Calculated properties

Q: What does DFT-r2SCAN give for a neutral V_O center (site 1 of 4) in monoclinic Cu2NaH2Se2O10 in C2/m, #12 (34-atom cell)?
A: The calculated widest gap near the Fermi level is 1.520 eV and the calculated gap between filled and empty levels is 0.037 eV.

Q: What does DFT-HSE06 give for the (0 1 0) surface plane of orthorhombic Cd3Se2Te in Fdd2, #43 (6.6 Å film)?
A: The electron affinity is 3.74 eV.

Task: estimate the DFT-r2SCAN result for a neutral V_As center (site 3 of 5) in monoclinic Al6Ga2As5Sb3 in Cm, #8 (48-atom cell).
Answer: mean outward shift of the defect site's first shell of neighbours -0.369 Å and largest shift of a host atom 1.032 Å

Q: What does DFT-HSE06 give for a neutral He_i center in cubic GaAuZr6 in Pm-3, #200 (32-atom cell)?
A: The density of states within about 0.4 eV of the Fermi level is 0.633 states/eV per atom.

Q: What does DFT-PBEsol give for the (1 0 0) surface plane of orthorhombic PtCa2O4 in Pbam, #55 (5.7 Å film)?
A: The calculated band gap is 0.30 eV.

Q: What does DFT-PBEsol give for tetragonal NiRu2Lu3 in P4/mmm, #123?
A: The volume is 17.5 Å³ per atom.

Task: estimate the DFT-PBEsol result for the (1 0 0) surface plane of orthorhombic HfO2 in Pmn21, #31 (8.5 Å film).
Answer: surface energy 1.94 J/m²

Q: What does DFT (LDA) give for cubic Co4Mg3Si4 in I-43m, #217?
A: The density of states within about 0.4 eV of the Fermi level is 0.416 states/eV per atom.

Q: What does DFT (LDA) give for a neutral V_S center (next to 1 Hg, 2 Mg and 1 Zn) in monoclinic Zn3HgMg2S6 in Cm, #8 (36-atom cell, from the pure elements) (remark: doubtful: it includes the strain energy of another functional's geometry)?
A: The formation energy is 2.82 eV.

Q: What does mBEEF give for the (1 0 0) surface plane of monoclinic Ga2In2S3Se3 in C2, #5 (19.0 Å film)?
A: The ionization potential is 6.23 eV.

Q: What does OFR2 give for the (1 1 0) surface plane of α-PbO2-type TiO2 (10.5 Å film) (remark: doubtful: it includes the strain energy of another functional's geometry)?
A: The surface energy is 1.14 J/m².
In experiments on TiO2 (rutile, P42/mnm), the mean surface energy is 2.2 J/m² (anhydrous surface).

Task: estimate the WC result for cubic Al8RuFe3Ti4 in P-43m, #215 (remark: doubtful: it includes the strain energy of another functional's geometry).
Answer: formation energy -0.42 eV per atom

Q: What does DFT (LDA) give for a Bi_Te center (4-fold site) in monoclinic Sn3MoS4Te4 in Cm, #8 (1 in 8) (remark: doubtful: it includes the strain energy of another functional's geometry)?
A: The substitution energy is 0.34 eV.

Task: estimate the DFT-r2SCAN result for a Ba_K center in tetragonal Cu4KS3 in P4/mmm, #123 (1 in 4).
Answer: lattice constant a 3.856 Å, lattice constant c 9.260 Å, mean distance from the doped site to its 20 nearest neighbours 3.575 Å and change in volume per atom -0.466 %

Task: estimate the r²SCAN+rVV10 result for Pt substituting for Mn in NaMnSi2O6 in C2/c (1 in 4).
Answer: net spin moment of the cell 13 μB and largest spin moment on one atom 4.258 μB

Task: estimate the TM result for a neutral H_i center in pyrite-type PdN2 (48-atom cell, Pd-rich) (remark: doubtful: it includes the strain energy of another functional's geometry).
Answer: formation energy 1.03 eV

Task: estimate the DFT-r2SCAN result for tetragonal Ga2LiCo3 in P4/mmm, #123 (remark: doubtful).
Answer: elastic constant C13 96.32 GPa, elastic constant C33 279.5 GPa, elastic constant C44 80.84 GPa, largest spin moment on one atom 1.543 μB and Poisson's ratio (Hill average) 0.355

Task: estimate the PET-OMat-S (machine-learned potential) result for YRuZn2 in I4/mmm.
Answer: formation energy -0.27 eV per atom

Q: What does DFT-r2SCAN give for a Ge_Zn center in monoclinic Zn4Pd4La3 in C2/m, #12 (1 in 12)?
A: The lattice constant a is 8.505 Å, the lattice constant b is 14.46 Å, the lattice constant c is 4.218 Å, the mean distance from the doped site to its 5 nearest neighbours is 2.659 Å and the change in volume per atom is 0.019 %.

Task: estimate the DFT-PBEsol result for orthorhombic Ga3Ir4TaCa2 in C222, #21 (remark: doubtful: it relaxed to a cell whose proportions differ from the given one's by over 8%).
Answer: density of states within about 0.4 eV of the Fermi level 0.496 states/eV per atom

Q: What does TM give for a P_As center (site 3 of 7) in monoclinic GaIn6As7 in Cm, #8 (1 in 21)?
A: The calculated gap between filled and empty levels is 0.000 eV.

Q: What does BEEF-vdW give for Cu substituting for Mn (site 1 of 4) in Mn in I-43m (1 in 29)?
A: The density of states within about 0.4 eV of the Fermi level is 1.176 states/eV per atom, the spin polarisation near the Fermi level is 5.26 %, the net spin moment of the cell is 5.462 μB and the largest spin moment on one atom is 2.227 μB.

Task: estimate the rev-vdW-DF2 result for a neutral V_Ti center (13-fold site) in triclinic Ti4HfN in P-1, #2 (36-atom cell).
Answer: density of states within about 0.4 eV of the Fermi level 1.006 states/eV per atom

Q: What does SevenNet-l3i5 (machine-learned potential) give for the (001) surface of Ti4SnTe8 in F-43m (5.6 Å film)?
A: The surface energy is 0.12 J/m².